formula, space group, system, theory, largest shift of a host atom [Å]
AgGa2, P4/mmm, "neutral H interstitial, 24-atom cell", GGA-PBE, 0.309
zinc silicon nitride, P3m1, "neutral missing Si atom (v_{Si}), 36-atom host supercell", GGA-PBE, 0.743
rutile TiO2, P42/mnm, "neutral H interstitial, 24-atom cell", GGA-PBEsol, 0.259
Al2Ca3Ge2, Immm, "neutral interstitial Ge (Ge_{i}), 35-atom host supercell", GGA-PBE, 1.248
ScNi2, Fd-3m, "neutral N interstitial, 24-atom cell", GGA-PBEsol, 0.498
CHfNZr, Pmn2_1, "neutral interstitial C (C_{i}), 32-atom host supercell", GGA-PBE, 0.349
Ni3N, P6322, "neutral N interstitial, 24-atom cell", GGA-PBEsol, 0.119
zinc-blende mercury(II) telluride, -, "neutral H interstitial (H_{i}), 32-atom host supercell", GGA-PBEsol, 0.624
boron nitride, Cmc2_1, "neutral interstitial B (B_{i}), biaxially strained by +1.6% in the (11-20) plane, cell of 32 atoms", GGA-PBEsol, 0.725
orthorhombic barium silicide, Pnma, "neutral interstitial Si (Si_{i}), 24-atom host supercell", GGA-PBE, 0.718
ordered AlP0.5As0.5, Pmn2_1, "neutral H interstitial (H_{i}), 32-atom host supercell", GGA-PBEsol, 0.699
CoMnNi6, P4/mmm, "neutral N interstitial (N_{i}), 32-atom host supercell", GGA-PBEsol, 0.098